DFT results

Task: estimate the DFT (r2SCAN) result for MoNbS3Se [Pm].
Answer: D(E) averaged from about 0.2 eV below to about 0.2 eV above EF 0.422 states/eV per atom

Q: What does DFT-PBE give for cubic spinel Ge₃N₄ (P = 6 GPa)?
A: The theoretical electronic band gap is 2.35 eV.

Q: What does Stillinger-Weber (force field) give for ordered Hg₀.₅Zn₀.₅S₀.₇₅Se₀.₂₅ [P3m1, trigonal]?
A: The G_VRH is 26.68 GPa, the aggregate Young's modulus Y (VRH) is 71.75 GPa, the elastic tensor component C11 is 112.3 GPa, the elastic tensor component C12 is 59.15 GPa, the elastic tensor component C13 is 56.79 GPa and the elastic tensor component C33 is 124.6 GPa.

Q: What does PBE+U give for KAgVF6 [F-43m]?
A: The largest local magnetic moment (spin contribution) is 1.145 μB.

Q: What does r²SCAN0 give for ordered Sc₀.₅In₀.₂₅Al₀.₂₅N [Cmmm, orthorhombic]?
A: The theoretical electronic band gap is 3.11 eV.

Q: What does PET-OMAD-S (machine-learned potential) give for Al6 B1 Ga1 N8 [P4̄2m, tetragonal]?
A: The E_f is -1.25 eV per atom.

Q: What does DFT (LDA) give for ordered VS₀.₅Se₁.₅ [P3m1, trigonal]?
A: The magnetization M is 0.18 μB per atom.

Q: What does DFT-PBEsol give for Ge2ZrSiO6 [Amm2] (remark: doubtful: it includes the strain energy of another functional's geometry)?
A: The E_f is -2.19 eV per atom.